amorphous In-Zn oxide (In:Zn = 5:1), In atom (bonded to 6 O; 3.65 Å from the defect) at interstitial H (charge -1; as H on metal; nearest metals In at 1.8 Å, In at 1.9 Å, In at 3.0 Å, In at 3.5 Å and Zn at 3.6 Å) by r²SCAN (remark: not checked against measurements; a learned potential made the glass; usually not the lowest form at this charge; without the cell's charged background, about 0.2 eV higher per unit of positive charge; with the core hole its sign may differ) => initial-state contribution to the In 1s binding energy shift from the average over In atoms in the defect-free film -0.38 eV, ΔE_B(In 1s, initial state) with respect to the same site in the defect-free cell 0.02 eV
GeCl2I2 + HI → GeClI3 + HCl TS (protolysis, gas phase), singlet reaction channel by ωB97X-D3(BJ) => interatomic distance R(Ge-Cl) of the cleaving bond 2.40 Å, breaking-bond Ge-Cl MBO 0.59, interatomic distance R(H-I) of the cleaving bond 1.98 Å, breaking-bond H-I MBO 0.37, forming Ge–I bond length 2.85 Å, Mayer bond order of the forming Ge-I bond 0.63
clean GaN(0001)-(2×2) with Ga adatoms, reaction SiH2Cl2(g) → SiH2Cl* + Cl* (dissociative adsorption; SiH2Cl goes to the Ga adatom and Cl to the Ga rest atom) at an adatom and the nearest rest atom (bare Ga and bare Ga), 1.05 nm² surface cell by r2SCAN+rVV10 (remark: this method missed its lab check on barriers) => activation barrier relative to the adsorbed state 0.11 eV, transition state energy with respect to the isolated reactants -0.55 eV, overall energy barrier (largest rise from any state to a later one) 0.11 eV
O grain-boundary diffusion in fcc Ir along the Σ5 (310)[001] symmetric tilt boundary by GGA-PBEsol (remark: the same calculation in r2SCAN missed its lab check) => migration activation energy E_m of the O interstitial along [001] 1.39 eV, migration activation energy E_m of the O interstitial along [1-30] 0.92 eV
Si–H-terminated α-cristobalite SiO2(101) (4.9 Si–H nm⁻²), one impact of a neutral 25 eV Ar atom, vertical incidence, aimed 0.1 Å from the highest Si, line passing 0.68 Å from an H at z = +1.3 Å and 0.10 Å from an Si at z = 0 (z up from the top), slab 0 K by r2SCAN molecular dynamics (remark: not checked against measurements; the total energy wasn't well conserved; one trajectory, not a mean) => E_kin(reflected Ar) 1.22 eV, percentage of initial kinetic energy retained by the reflected argon 4.9 %
rearranged form of bare C54-TiSi2(001), after adsorbing 15.3 S per nm², removal of one surface atom as Ti(g), 1.57 nm² surface cell by RPBE//r2SCAN+rVV10 (remark: not checked against measurements; a rebuilt layer, which a real surface needn't reach; an upper bound) => lowest-energy removal cost among the sites examined, any ligands taken off the surface 6.96 eV
loss of the CH3C(O)CHC(CH2)O ligand from Ni(CH3C(O)CHC(CH2)O)* to give Ni* + CH3C(O)CHC(CH2)O* on the Al termination of NiAl(100) by r2SCAN+rVV10//rev-vdW-DF2 (remark: the same calculation in rev-vdW-DF2 missed its lab check) => barrier height from the adsorbed reactant to the transition state 1.14 eV
second intermediate species formed as H3PO4 splits the silicon–oxygen bond of Si(OH)F2-OSiH3 (a cluster mimicking SiO2) in aqueous solution, no further explicit waters, etchant at 1 mol/L, associative path; at this point: adduct by B3LYP-D4/C-PCM => d(Si–O) for the bond to the leaving group 1.921 Å
Si3Ge (P-4m2) with Zn on 2.08% of the Si sites (7.5×10²⁰ cm⁻³), ordered alloy, periodic array of neutral dopants, site beside 2 Si and 2 Ge, at the undoped r2SCAN lattice, site symmetry mm2, no spin-orbit coupling by TASK on r2SCAN geometries (remark: the same calculation in HSE06 missed its lab check; another form is close in energy, and other methods may prefer it) => theoretical change in the gap between the host-like VBM and CBM on doping -0.172 eV
zincblende indium phosphide [F-43m], complex of selenium at the phosphorus position and a phosphorus-on-indium antisite defect, charge +1, C3v symmetry, local vibrational mode: the highest of 5, 2-fold degenerate by r²SCAN => KE(defect P)/KE(mode) 0.46, mode kinetic energy fraction on the largest contributor of the 3 P neighbors 2.27 Å from the defect's P 0.17, 2nd largest fractional contribution to the kinetic energy of the mode among the 3 phosphorus atoms 2.27 Å from the defect's phosphorus atom 0.17, fraction of the mode's kinetic energy on one P atom 2.27 Å from the defect P (3rd largest among 3 such atoms) 0.17
Li2Sn5 [P4/mbm], at the r2SCAN equilibrium geometry by r2SCAN + Boltzmann transport with a constant relaxation time (remark: this method missed its lab check on Hall coefficients for a constant mean free path; a component's sign depends on the scattering that is assumed) => ordinary R_H at 295 K (H ∥ a, low-field limit, negative if electron-like) 0.293 ×10⁻¹⁰ m³/C, low-field ordinary R_H (295 K, H ∥ c) 0.433 ×10⁻¹⁰ m³/C, ordinary R_H at 295 K (low-field limit, directional average, negative if electron-like) 0.340 ×10⁻¹⁰ m³/C
beta-silicon nitride [P63/m], rhodium at the silicon position, charge -1, spin 1, about C1 symmetry, nucleus: Si with 4 N at 1.68 to 1.77 Å, 2.85 Å from the atom with the most spin by HSE (remark: the isotropic part lacks core polarization) => ²⁹Si a_iso 4.47 MHz, silicon-29 dipolar hyperfine coupling constant (A∥ − A_iso)/2 -0.73 MHz
amorphous In-Ga-Zn-O (In:Ga:Zn = 2:3:1), Ga atom (bonded to 5 O; 3.59 Å from the defect) at an O vacancy (charge 0; the missing O was bonded to 1 In, 2 Ga and 1 Zn; nearest metals In at 1.6 Å, Ga at 1.7 Å, Ga at 2.3 Å, Zn at 2.8 Å and Ga at 3.4 Å) by HSE06 on r2SCAN geometries (remark: such values missed their lab check; a learned potential made the glass) => gallium-71 quadrupolar coupling C_Q 12.8 MHz
diamond-cubic germanium, complex of hydrogen in an interstitial position and substitutional silicon, at the measured lattice, charge 0, spin 1/2, about C3v symmetry, nucleus: H with 1 Si at 1.59 Å and 1 Ge at 1.74 Å, part of the defect, 1.74 Å from the atom with the most spin by PBEsol on HSE06 geometries (remark: this charge is never the stable one; probably depends on the cell's size) => ¹H isotropic hyperfine coupling constant -8.49 MHz, axial component b of the ¹H hyperfine tensor (with A∥ = a + 2b) 4.62 MHz, spin density integrated over the atom's Voronoi cell 0.034 electrons
amorphous Ga-Zn oxide (Ga:Zn = 1:5), O atom (bonded to 1 Ga and 2 Zn; 2.98 Å from the defect) at an O vacancy (charge 0; the missing O was bonded to 1 Ga and 3 Zn; nearest metals Zn at 1.4 Å, Zn at 1.8 Å, Zn at 1.9 Å, Ga at 3.0 Å and Zn at 3.4 Å) by LAK on r2SCAN geometries (remark: such values missed their lab check; a learned potential made the glass; includes a lasting rearrangement of the glass) => ¹⁷O C_Q -4.35 MHz
Au atom inserted into amorphous W50Si20N30, initially placed in the largest voids and relaxed, averaged over sites by r²SCAN (remark: a learned potential made the glass) => Q_B(Au), relaxed site -0.82 e, QTAIM atomic volume of Au at the equilibrium position 19.6 Å³, magnetic moment of Au at rest 0 μ_B, shortest interatomic distance from Au after relaxation 2.51 Å